Calculations on Cu2CdSiS4 [Pmn21] with r2SCAN yield a band edge's slope at 300 K (conduction edge at a fixed lattice) of -0.18 meV/K, a band edge's zero point shift (conduction edge at a fixed lattice) of -43 meV and a band edge's shift at 300 K (conduction edge at a fixed lattice) of -79 meV. Calculations on Ba2SnSbP [P21/m] with r²SCAN + spin-orbit coupling (remark: The undoped crystal's own electrons and holes change the coefficient by 10 μV/K or more up to 10¹⁹ per cm³ at 300 K, up to 10²⁰ at 600 K and up to 10²⁰ at 900 K, and the second set's often at heavier doping and lower temperature too. Those values, of which some even have their sign reversed, hang on the gap, and on giving electrons and holes the same relaxation time. r2SCAN usually makes a gap too narrow. HSE06 gives these bands a gap of 0.23 eV) yield a undoped Seebeck coefficient (third, 300 K) of -132 μV/K, a undoped Seebeck coefficient (third, 600 K) of -121 μV/K and a undoped Seebeck coefficient (third, 900 K) of -118 μV/K. With r²SCAN+rVV10, we obtain for rhombohedral PbBi2Po2S2 [R-3m] a rms displacement at 298 K (S, c) of 0.111 Å and a rms displacement at 298 K (S, perpendicular to c) of 0.114 Å. With r²SCAN + spin-orbit coupling, we obtain for orthorhombic In5S5Br [Pmn2_1] a undoped Seebeck coefficient (a, 900 K) of -269 μV/K, a undoped Seebeck coefficient (b, 900 K) of -447 μV/K and a undoped Seebeck coefficient (c, 900 K) of 218 μV/K.